First-principles data

Formula & System & Functional & Remark & q for E_VBM ≤ EF ≤ E_CBM in a-In3GaZn2O8 [e] \\
\hline
Hf substituting for In near the a-HfO2/a-In3GaZn2O8 interface & distance to interface 1 = 6.6 Å, in a-In3GaZn2O8, O coordination number 6 & HISS & one site in one model; shallow levels aren't counted & 1 \\